DFT results

Within PBEsol, Ga3Co2Ir (P4/mmm) is found to have a lattice constant a of 2.924 Å, a lattice constant c of 8.601 Å, a density of 11.72 g/cm³, a mean distance to the nearest neighbour of 2.493 Å and a shortest distance between two atoms of 2.469 Å.
wolframite-type ScTaO4 (P2/c) was studied in PBE, where its lattice constant a equals 4.833 Å, its lattice constant b equals 5.749 Å, its lattice constant c equals 5.147 Å, its density equals 6.734 g/cm³, its mean distance to the nearest neighbour equals 1.965 Å and its β of the conventional cell equals 91.36 °.